DFT results

compound; space group; case; theory; result
ottemannite (tin sesquisulfide); #62; uniaxially strained by +1.5% along [010]; DFT-r2SCAN; lowest optical phonon frequency at Γ (imaginary shown as negative) 27.68 cm-1
CaCdSi; #63; -; DFT-HSE06; calculated electronic band gap 0.00 eV
Ca2AlTaO6; Fm-3m; -; GAM; cell volume per atom 11.6 A^3/atom
Na2AlF5; #123; -; DFT-PBEsol; "lowest optical phonon frequency at Γ (imaginary shown as negative) -102.6 cm-1; mean clamped-ion dielectric constant 1.798; long-wavelength refractive index n∞ averaged over polarisation directions 1.341; birefringence (ne − no) 0.023"